Computed values

Within PBEsol, Mg2BeCd3Te6 (space group P3m1) (biaxial ε∥ = -0.5%, (0001) plane) is found to have an atomic volume of 31.7 A^3/atom. Within HSE06, HfIrSi5 (space group P4/mmm) is found to have an atomic volume of 15.5 A^3/atom. Au6InSb (space group Pmm2) (+1.5% uniaxial strain along [100]) was studied in r2SCAN, where its atomic volume equals 19.0 A^3/atom. Within LAK, RbICl6 (space group R-3m) is found to have an atomic volume of 29.8 A^3/atom. Within SevenNet-l3i5 (machine-learned potential), RbYIn2Cl6 (space group R3) is found to have an atomic volume of 37.5 A^3/atom. stannite Cu2CdGeTe4 (biaxial ε∥ = +1.2%, (001) plane) was studied in LDA, where its atomic volume equals 27.5 A^3/atom. Pb2CdBr6 (space group P-31m) was studied in LDA, where its atomic volume equals 30.0 A^3/atom. La3Cu2Sn4 (space group C2/m) (biaxial ε∥ = +1%, (100) plane) was studied in PBEsol, where its atomic volume equals 25.9 A^3/atom. TaWN2 (space group P-6m2) (biaxial ε∥ = -1.2%, (0001) plane) was studied in r2SCAN, where its atomic volume equals 10.3 A^3/atom. Within PBEsol, Ca4HfPtO8 (space group P2/m) (biaxial ε∥ = -1.5%, (010) plane) is found to have an atomic volume of 12.4 A^3/atom. Within r2SCAN, Cu5AgNi2 (space group I4/mmm) is found to have an atomic volume of 11.9 A^3/atom. Mg2LaSbO6 (space group R3) was studied in PBEsol, where its atomic volume equals 12.1 A^3/atom. Within PBEsol, InAl2NAsP (space group Pm) is found to have an atomic volume of 19.3 A^3/atom. Within PBEsol, ordered In0.75Ga0.25P0.75Sb0.25 (space group Cm) (+3% uniaxial deformation along [010]) is found to have an atomic volume of 26.4 A^3/atom. Within PBEsol, Al4N3Sb (space group P-4m2) is found to have an atomic volume of 14.2 A^3/atom. Within r2SCAN, TiZrN2 (space group C2/m) (+0.8% uniaxial strain along [010]) is found to have an atomic volume of 10.9 A^3/atom.